## TiMo3 [Fm-3m], (110) surface, 4.4 Å film
SCAN+rVV10 results
remark: doubtful: it includes the strain energy of another functional's geometry
surface energy: 2.94 J m⁻²

## As2O3 [P21], sheet, 2 layers
HSE12 results
ionization potential: 6.93 eV